crystal  space group  case  functional  lowest q = 0 optical phonon frequency ν_opt (minus sign if imaginary) [cm-1]
Sc3GaO  Pm-3m  with the lattice vectors of Sc3FeO  PET-OMat-S (machine-learned potential)  122.6
Li4SSe  P4/mmm  -  PET-MAD-S 1.6 (machine-learned potential)  160.4